[vdW-DF2] H2O on clean TiN(100), non-dissociative adsorption, θ = 0.86 nm⁻²: shortest bond from adsorbate O to surface Ti = 2.36 Å